First-principles data

## bare Cu(110), reaction [C4H9S]* + MoCl5 → Cl* + [C4H9S]MoCl4 at a full inhibitor layer of butanethiol (bound by BuSH → C4H9S* + ½ H2; 5.6 per nm²), 1.08 nm² cell, gas at 10 Pa
transition-state theory on r²SCAN+rVV10 results
remark: not checked against measurements; a lower path may exist; from a constrained structure, not a true saddle; the adsorbed precursor is ionized, so this holds only at about one per cell; the top may be a constrained point on the way into the layer; with estimated vibrations
log10 A (s⁻¹), reaction from the adsorbed state, 400 °C: 12.2

## hydroxylated monoclinic ZrO₂ (1̄11) surface with a bridging OH density of 4.5 nm⁻², reaction O-H* + Ru(cymene)(chd) → O-Ru(cymene)(chd·H)* (Ru(cymene)(chd) = (1,3-cyclohexadiene)(p-cymene)ruthenium), 1.33 nm² periodic slab model
HSE06-D3(BJ)//r²SCAN+rVV10 results
remark: not checked against measurements
ΔE_r for forming the adsorbed products from the non-interacting reactants: -0.37 eV

## bare TiN(100), reaction [C3H7O]* + MoCl5 → Cl* + [C3H7O]MoCl4 at a full inhibitor layer of isopropanol (bound by iPrOH → C3H7O* + ½ H2; 5.0 per nm²), 1.78 nm² cell
optB88-vdW//r²SCAN+rVV10 results
remark: not checked against measurements; from a constrained structure, not a true saddle
transition-state energy referenced to the reactants at infinite separation: 1.00 eV

## clean (110) surface of tungsten, HfCl4 adsorbed on a full inhibitor layer of pinacolborane (bound by HBpin → BC6H12O2* + ½ H2; 2.7 per nm²), 1.48 nm² periodic slab model
r²SCAN+rVV10 results
remark: not checked against measurements; it binds more strongly between the inhibitors
ΔE_ads for the molecularly adsorbed state (negative = stable): -0.44 eV

## clean (110) surface of molybdenum, bis(cyclopentadienyl)dihydridomolybdenum adsorbed on a full inhibitor layer of acetic acid (bound by AcOH → C2H3O* + O* + ½ H2; 3.9 per nm²), A = 1.54 nm², P = 10 Pa
transition-state theory on r²SCAN+rVV10 results
remark: not checked against measurements; with estimated vibrations
log10 θ_eq of the intact molecule at 250 °C, neglecting reactions: -5.8

## a-SiO₂ (4.1 OH/nm²), reaction O-H* + Ru(EtCp)2 → O-Ru(EtCp)* + EtCpH (Ru(EtCp)2 = bis(ethylcyclopentadienyl)ruthenium) at a full inhibitor layer of pivalic acid (bound by tBuCOOH + OH* → C5H9O2* + H2O; 2.8 per nm²), less one molecule per cell,, A = 1.45 nm², P = 10 Pa
transition-state theory on r²SCAN+rVV10 results
remark: not checked against measurements; an unconfirmed saddle; one patch of a glass that a learned potential made; the slab has a lower form; with estimated vibrations
log10 of the reactive sticking coefficient at 250 °C: -18.8

## a-Si₃N₄ with 4.3 NH₂/nm² and 4.3 NH/nm², reaction [C2H3O2]* + Ru(C6H6)(chd) → [C2H3O2]Ru(C6H6)* + chd (Ru(C6H6)(chd) = (benzene)(1,3-cyclohexadiene)ruthenium) at a full inhibitor layer of acetic acid (bound by AcOH + NH2* → C2H3O2* + NH3; 4.3 per nm²), less one molecule per cell,, A = 1.16 nm², P = 10 Pa
transition-state theory on optB88-vdW//r²SCAN+rVV10 results
remark: not checked against measurements; from a constrained structure, not a true saddle; its edge-sharing tetrahedra may be unusually reactive; one patch of a glass that a learned potential made; the slab has a lower form; the true top may be higher; with estimated vibrations
log10 of net reaction events per site per second at 150 °C, disregarding competing reactions: -21.9

## amorphous RuO₂ film on Ru(0001) bearing 3.8 OH/nm² (model of the native oxide on Ru), reaction MoCl5 → MoCl4* + Cl* at a full inhibitor layer of aniline (bound by aniline + OH* → C6H6N* + H2O; 3.8 per nm²), less one molecule per cell,, 1.57 nm² periodic slab model
r²SCAN+rVV10 results
remark: not checked against measurements; one patch of a glass that a learned potential made
ΔE_r for forming the adsorbed products from the non-interacting reactants: -2.81 eV

## monoclinic HfO₂(1̄11) chlorinated to 2.3 Cl/nm² at terminal sites and 6.9 Cl/nm² at bridging sites, reaction Cl* + aniline → NHPh* + HCl, A = 1.31 nm², P = 10 Pa
transition-state theory on optB88-vdW//r²SCAN+rVV10 results
remark: not checked against measurements; includes the strain of a crowded layer
log10 k in s⁻¹ for the product desorption step at 250 °C: 12.9

## Si0.5Ge0.5(100)-(2×1), with one Cl on each dimer atom, reaction Cl* + PH2(tBu) → H* + PH(tBu)Cl (PH2(tBu) = (tert-butyl)phosphine), 1.22 nm² cell
rev-vdW-DF2//r²SCAN+rVV10 results
remark: r2SCAN+rVV10 missed its lab check on barriers; a lower path may exist; one random arrangement of the alloy
transition-state energy referenced to the reactants at infinite separation: 1.64 eV

## GaN(0001) surface terminated by OH on three quarters of the top Ga and by H₂O on the remaining quarter, reaction MoF6 → MoF5* + F*, 1.05 nm² periodic slab model
rev-vdW-DF2//r²SCAN+rVV10 results
remark: r2SCAN+rVV10 missed its lab check on barriers; includes a surface proton's move; other bonds change too; the polar slab has an unscreened field; the saddle may be that of another motion; the slab has a lower form
activation barrier from the adsorbed state: 1.20 eV

## clean (0001) surface of ruthenium, reaction Ru(EtCp)2 → C14H17Ru* + H* (by C-H scission; Ru(EtCp)2 = bis(ethylcyclopentadienyl)ruthenium) at a full inhibitor layer of benzoic acid (bound by PhCOOH → C7H5O2* + ½ H2; 1.9 per nm²), A = 1.57 nm², P = 10 Pa
transition-state theory on optB88-vdW//r²SCAN+rVV10 results
remark: not checked against measurements; the inhibitors move aside, over an unknown barrier; with estimated vibrations
k_B T² d ln k/dT for the reaction from the adsorbed state at 250 °C: 1.49 eV
log10(k/s⁻¹) from the adsorbed state at 250 °C: -1.6
log k_b (base 10, backward reaction, s⁻¹) at 250 °C: 11.4
log10 of the reactive sticking coefficient at 250 °C: -10.1

## amorphous TiO2 with 4.1 OH per nm², carrying the product of O-H* + Ru(chd)(CO)3 → O-Ru(CO)3(chd·H)*, reaction Ru(CO)3(chd·H)* + H2 → RuH(CO)3* + chd·H2, A = 1.46 nm², P = 10 Pa
transition-state theory on r²SCAN+rVV10 results
remark: not checked against measurements; one patch of a glass that a learned potential made
k_B T² d ln k/dT for the reaction from the adsorbed state at 250 °C: 1.05 eV
log10 A (s⁻¹), reaction from the adsorbed state, 250 °C: 12.2
log10(k/s⁻¹) from the adsorbed state at 250 °C: 2.1
log k_b (base 10, backward reaction, s⁻¹) at 250 °C: 5.9
E_a for desorption of the gaseous product (Arrhenius, 250 °C): 0.74 eV
log10 of the attempt frequency for desorption of the volatile product in s⁻¹ at 250 °C: 16.8

## amorphous MoO₃, OH coverage 4.1 nm⁻² (native MoOx model), reaction Ru(tmm)(CO)3 → Ru(tmm)(CO)2* + CO (Ru(tmm)(CO)3 = tricarbonyl(trimethylenemethane)ruthenium) at a full inhibitor layer of pyridine (bound by pyridine → C5H4N* + H*; 2.0 per nm²), less one molecule per cell,, A = 1.46 nm², P = 10 Pa
transition-state theory on r²SCAN+rVV10 results
remark: not checked against measurements; from a constrained structure, not a true saddle; one patch of a glass that a learned potential made; with estimated vibrations
log10 of net reaction events per site per second at 150 °C, disregarding competing reactions: -12.9
log10 of net reaction events per site per second at 250 °C, disregarding competing reactions: -10.3
log10 of net reaction events per site per second at 350 °C, disregarding competing reactions: -8.6

## amorphous Al2O3 with 7.2 OH per nm², reaction O-H* + MoO2Cl2 → O-MoO2Cl* + HCl at a full inhibitor layer of (dimethylamino)dimethyl(octyl)silane (bound by SiMe2(nOct)(NMe2) + H* → SiC10H23* + C2H7N; 2.7 per nm²), 1.11 nm² cell, gas at 10 Pa
transition-state theory on ωB97M-V//r²SCAN+rVV10 results
remark: not checked against measurements; an unconfirmed saddle; one patch of a glass that a learned potential made; the slab has a lower form; with estimated vibrations
log10 of net reaction events per site per second at 250 °C, disregarding competing reactions: -7.4
log10 of net reaction events per site per second at 400 °C, disregarding competing reactions: -6.2
log10 of net reaction events per site per second at 550 °C, disregarding competing reactions: -5.4

## clean (0001) surface of cobalt, reaction C4H10O3P* + H2O → BuPO3H2 + OH* at a full inhibitor layer of butylphosphonic acid (bound by BuPO3H2 → PC4H10O3* + ½ H2; 5.4 per nm²), 1.47 nm² periodic slab model
rev-vdW-DF2//r²SCAN+rVV10 results
remark: r2SCAN+rVV10 missed its lab check on layers' densities and losses; a lower path may exist; a structure isn't fully relaxed
activation barrier from the adsorbed state: 0.92 eV
transition-state energy referenced to the reactants at infinite separation: 0.92 eV